Calculated properties

[r2SCAN+rVV10] W2Re3O2N8H5 (Cm): E_form = -0.65 eV/atom
[DFT (r2SCAN)] lead metaborate (PbB2O4) (P2/c): E_form = -2.24 eV/atom [experimental value: PbB2O4 (phase not stated): formation enthalpy -1556 kJ/mol, or -2.304 eV/atom (298 K)]
[DFT (r2SCAN)] MgV6Cu7 (C2/m): E_form = 0.03 eV/atom
[DFT-PBEsol] Hf3Ti2Ta7Au3 (Cmmm): E_form = -0.19 eV/atom
[r2SCAN+rVV10] hafnium dichloride (HfCl2) (R3m): E_form = -1.87 eV/atom
[r2SCAN+rVV10] TlTaF8 (Cmmm): E_form = -2.88 eV/atom
[DFT (r2SCAN)] Zr2NbVSi2 (P-4m2): E_form = -0.80 eV/atom
[DFT (r2SCAN)] AgTa3Se6 (Cmc2_1): E_form = -0.81 eV/atom
[DFT (r2SCAN)] MnGa14SiAs16 (Cm): E_form = -0.41 eV/atom
[DFT (r2SCAN)] TiNiB2 (Cmcm): E_form = -0.76 eV/atom
[DFT (r2SCAN)] CaYbNi4 (F-43m): E_form = -0.21 eV/atom
[DFT (r2SCAN)] BaAc2O4 (Pnma): E_form = -3.35 eV/atom
[r2SCAN+U] CuMnO3 (P-1): E_form = -1.43 eV/atom
[DFT (r2SCAN)] W3Ge (P4/nmm): E_form = 0.05 eV/atom
[DFT (r2SCAN)] Th3HfO8 (P2_1/c): E_form = -4.07 eV/atom
[r2SCAN+rVV10] Sr2Ni2Zn (P-3m1): E_form = -0.14 eV/atom
[DFT (r2SCAN)] hafnium pyroarsenate (HfAs2O7) (P-1): E_form = -2.07 eV/atom
[DFT (r2SCAN)] Mo2Os2N (P63/mmc): E_form = -0.27 eV/atom
[DFT (r2SCAN)] CaNi4Ga6 (P-6m2): E_form = -0.40 eV/atom
[DFT (r2SCAN)] magnesium metasilicate ilmenite: E_form = -2.96 eV/atom [experimental value: formation enthalpy -1509 kJ/mol, or -3.128 eV/atom (akimotoite, 298 K)]
[DFT (r2SCAN)] La2W3O12 (C2/c): E_form = -2.87 eV/atom [experimental value: formation enthalpy -4540 kJ/mol]
[DFT (r2SCAN)] BaTe2O7 (P2_12_12_1): E_form = -1.53 eV/atom
[DFT (r2SCAN)] FeAlCrO4 (P4_122): E_form = -2.40 eV/atom
[DFT (r2SCAN)] W2Mn2SiB4 (Immm): E_form = -0.29 eV/atom
[DFT (r2SCAN)] KRu2P2 (I4/mmm): E_form = -0.74 eV/atom
[DFT (r2SCAN)] IrSi2 (C2/m): E_form = -0.55 eV/atom
[r2SCANh] Ca15BeZrO3(SeO3)15 (P1): E_form = -2.09 eV/atom
[r2SCAN+rVV10] magnesium ditelluride (MgTe2) (Pnnm): E_form = -0.67 eV/atom
[DFT (r2SCAN)] V5Ni2Si (Pmm2): E_form = -0.31 eV/atom
[r2SCANh] Au2Ti5Sn17O48 (C2): E_form = -1.96 eV/atom
[hybrid DFT (HSE06)] Cs4BeGa3Ti3O12(AsO4) (P2_1): E_form = -2.37 eV/atom
[hybrid DFT (HSE06)] Mg7PtMo16O56 (P1): E_form = -2.07 eV/atom